Compound; System; Theory; ¹⁴N A-tensor eigenvalue of smallest magnitude [MHz]; ¹⁴N principal hyperfine coupling constant (middle by magnitude) [MHz]; Principal ¹⁴N hyperfine coupling constant of largest magnitude [MHz]; Core polarisation term of the ¹⁴N isotropic HFCC [MHz]
beta-Si3N4; C–B complex (CN–BSi), charge -1, spin 1/2, on the N site with 3 Si at a mean 1.73 Å, about Cs symmetry, nucleus: N with 1 B at 1.62 Å and 2 Si at 1.71 to 1.72 Å, 2.65 Å from the atom with the most spin, mean of 2 alike; DFT-HSE06; 6.34; 6.38; 9.82; -0.88
GaN; Ga antisite on the N site (GaN), charge -1, spin 1/2, about Cs symmetry, nucleus: N with 4 Ga at 1.92 to 1.96 Å, 3.28 Å from the atom with the most spin, mean of 4 alike; DFT-HSE06; 14.4; 14.4; 22.2; -2.34